monoclinic Cs3TbY2S6 (C2/m) / r2SCAN+rVV10 shifted to the HSE06 gap / index of refraction at 589 nm for light polarized perpendicular to the ab-plane 2.22 / refractive index at 589 nm for light polarized along a 2.29 / refractive index n_b at 589 nm 2.29
monoclinic CrNp2S6 (P21/c) / DFT-r2SCAN / heat of formation -1.47 eV/atom